{"formula": "MgCu2-type HfMo₂(100) grown on t-HfO₂(100)", "xc": "r2SCAN+rVV10", "remark": "this method failed a lab check: work of separation", "work of separation W_sep [J/m^2]": 2.43}
{"formula": "Ruddlesden-Popper Ba2SnO4", "sg": "I4/mmm", "xc": "HSE06 with spin-orbit coupling where it matters, over all directions", "electron effective mass [m0]": 0.39}
{"formula": "4H-SiC–a-Y₀.₆P₀.₄O₁.₉ interface", "xc": "r2SCAN with hybrid band edges", "remark": "a learned potential made the glass; this method failed a lab check: barrier for electrons", "conduction band offset of Y₀.₆P₀.₄O₁.₉ with respect to 4H-SiC [eV]": 1.76}
{"formula": "RuZr on amorphous Al2O3", "xc": "r2SCAN", "remark": "a learned potential made the glass; this method failed a lab check: effective work function on HfO₂", "effective metal work function [eV]": 3.67}